When LiCuSc2S4 in I-42m (on the lattice of LiCuSc2Se4) is calculated with SevenNet-0 (machine-learned potential) (remark: without LO-TO splitting), the maximum zone-center phonon frequency (no LO-TO splitting) is 288 cm^-1.

When SrCaAu2Ga2 in P-3m1 is calculated with LDA, the mean density of states in a window of roughly ±0.2 eV centred on E_F is 0.587 states/eV per atom.

When PbSnS2 in R-3m is calculated with CHGNet 0.3.0 (machine-learned potential), the volume is 26.1 A^3/atom.

When intermetallic Hf2CuGa in Fm-3m is calculated with PBEsol, the heat of formation is -0.30 eV/atom.

When intermetallic CdAu2Sn in Pm (using the MgAu2Sn cell parameters) is calculated with r2SCAN, the computed energy band gap is 0.00 eV.

When NaICl2 in C2/c (+2% (001) biaxial strain) is calculated with r²SCAN+D3(BJ), the computed energy band gap is 1.87 eV.

We ran HSE06 on Rb2MnF5Br in I4mm and found that its computed energy band gap is 2.75 eV.

When Ca6Se3Te2S in C2/m is calculated with PBEsol, the static relative permittivity is 13.1.

We ran PBEsol on ordered Cs0.25Rb0.75Sr0.5Ca0.5As in Fmm2 and found that its longitudinal sound velocity v_l (polycrystalline) is 3.043 km s⁻¹, its transverse acoustic velocity v_T in polycrystalline form is 1.613 km s⁻¹ and its θ_D^el is 161.6 K.

When ringwoodite (Mg2SiO4) (uniaxial strain ∥ [111]: -1.5%) is calculated with GAM, the E_strained − E_unstrained is 2.393 meV atom⁻¹ and the uniaxial stress (+ tensile, − compressive) is -4.803 GPa.

When SnSO in P21212 (using the PbSO cell parameters) is calculated with r2SCAN, the mean density of states in a window of roughly ±0.4 eV centred on E_F is 0.062 states/eV per atom.

When NiCu2Al3 in Cmmm (on the lattice of PtCu2Al3) is calculated with PBEsol (remark: doubtful), the ħω_p (directional average) is 6.707 eV.